{"formula": "TaNi7P2 (tantalum nickel phosphide)", "sg": "I4/mmm, No. 139", "case": "(103)-oriented surface, spin polarization neglected", "xc": "r²SCAN", "surface energy σ [J/m²]": 1.84}
{"formula": "Cs3ZnF5 (cesium zinc fluoride)", "sg": "I4/mcm, No. 140", "case": "(112)-oriented surface", "xc": "r²SCAN", "surface energy σ [J/m²]": 0.27}
{"formula": "Hf2N3H2", "sg": "R-3m", "case": "(0001) surface", "xc": "rev-vdW-DF2", "surface energy σ [J/m²]": 0.21}
{"formula": "potassium lanthanum sulfide", "sg": "R-3m, No. 166", "case": "(10-17)-oriented surface", "xc": "r2SCAN+rVV10", "surface energy σ [J/m²]": 0.56}
{"formula": "ordered K0.5Na0.5Li2Sb", "sg": "R-3m, No. 166", "case": "(0001)-oriented surface", "xc": "r2SCAN+rVV10", "surface energy σ [J/m²]": 0.40}
{"formula": "intermetallic CoPd", "sg": "Cmcm, No. 63", "case": "(041)-oriented surface", "xc": "RPBE", "surface energy σ [J/m²]": 1.48}
{"formula": "double perovskite CaSr2TeO6", "case": "(001)-oriented surface", "xc": "r²SCAN", "surface energy σ [J/m²]": 1.24}
{"formula": "half-Heusler yttrium platinum antimonide", "case": "(210)-oriented surface", "xc": "r2SCAN+rVV10", "surface energy σ [J/m²]": 1.52}